DFT results

Measurements on La2Hf2O7 (Fd-3m) find a density of 7.84 g/cm³ (pyrochlore). pyrochlore La2Hf2O7 [Fd-3m] was studied in r²SCAN, where its density equals 7.93 g/cm³, its energy above competing phases equals -70 meV/atom and its cohesive energy equals 7.53 eV/atom.